Task: estimate the PBEsol result for diffusion of the interstitial H along the Σ5 (310)[001] symmetric tilt grain boundary in rock-salt TiN (remark: not checked against measurements).
Answer: E_segr vs the same defect in bulk TiN (<0 = bound) -2.33 eV